gas-phase reaction CH3C(O)NCH2 → CH3CO + CH2N by a collision-limit estimate on ωB97M(2)//PBE0-D3(BJ) with Lindemann falloff (remark: not checked against measurements) => log10 of the upper limit to the rate constant in s⁻¹ at 300 °C in 100 Pa of N2 -9.5
gas-phase reaction cyclo[C(CH2)CHCHCHCH] → cyclo[C(CH)CHCHCHCH] + H by a collision-limit estimate on PBE0-D3(BJ) with Lindemann falloff (remark: not checked against measurements) => log10 of the upper limit to the rate constant in s⁻¹ at 300 °C in 100 Pa of N2 -24.2
the gas-phase reaction Ir(hfac)(CO)2 → Ir(CO)2 + hfac, hfac: hexafluoroacetylacetonate by a collision-limit estimate on ωB97M-V//PBE0-D3(BJ) with Lindemann falloff (remark: not checked against measurements; spin-orbit coupling is treated only roughly) => log10 of the upper limit to the rate constant in s⁻¹ at 300 °C in 100 Pa of N2 -18.7
gas-phase reaction Ir(acac)3 → Ir(acac)2 + acac, acac: acetylacetonate by a collision-limit estimate on PBE0-D3(BJ) with Lindemann falloff (remark: not checked against measurements) => log10 of the upper limit to the rate constant in s⁻¹ at 300 °C in 100 Pa of N2 -5.6
gas-phase reaction TiCpCl3 → TiCpCl2 + Cl by a collision-limit estimate on ωB97M-V//PBE0-D3(BJ) with Lindemann falloff (remark: not checked against measurements) => log10 of the upper limit to the rate constant in s⁻¹ at 300 °C in 100 Pa of N2 -13.2
the gas-phase reaction CHCCHCCHCHO → CHCCCCHCHO + H by a collision-limit estimate on r2SCAN-D4//PBE0-D3(BJ) with Lindemann falloff (remark: not checked against measurements) => log10 of the upper limit to the rate constant in s⁻¹ at 300 °C in 100 Pa of N2 -11.1
gas-phase reaction NiCp2 → NiCp + Cp by a collision-limit estimate on PBE0-D3(BJ) with Lindemann falloff (remark: not checked against measurements) => log10 of the upper limit to the rate constant in s⁻¹ at 300 °C in 100 Pa of N2 -10.8
the gas-phase reaction Al(hfac)Cl2 → AlCl2 + hfac, hfac: hexafluoroacetylacetonate by a collision-limit estimate on ωB97M-V//PBE0-D3(BJ) with Lindemann falloff (remark: not checked against measurements) => log10 of the upper limit to the rate constant in s⁻¹ at 300 °C in 100 Pa of N2 -31.3
gas-phase reaction Al(CH3)Br2 → Al(CH3)Br + Br by a collision-limit estimate on r2SCAN-D4//PBE0-D3(BJ) with Lindemann falloff (remark: not checked against measurements) => log10 of the upper limit to the rate constant in s⁻¹ at 300 °C in 100 Pa of N2 -20.9
the gas-phase reaction AlBr2I → AlBr2 + I by a collision-limit estimate on ωB97M-V//PBE0-D3(BJ) with Lindemann falloff (remark: not checked against measurements) => log10 of the upper limit to the rate constant in s⁻¹ at 300 °C in 100 Pa of N2 -15.9
gas-phase reaction Al(CH3CH(CH2)CH3)I2 → AlI2 + CH3CH(CH2)CH3 by a collision-limit estimate on ωB97M(2)//PBE0-D3(BJ) with Lindemann falloff (remark: not checked against measurements) => log10 of the upper limit to the rate constant in s⁻¹ at 300 °C in 100 Pa of N2 -10.0
gas-phase reaction Cu(acac)2 → Cu(CH3C(O)CHCO)(acac) + CH3, acac: acetylacetonate by a collision-limit estimate on PBE0-D3(BJ) with Lindemann falloff (remark: not checked against measurements) => log10 of the upper limit to the rate constant in s⁻¹ at 300 °C in 100 Pa of N2 -9.8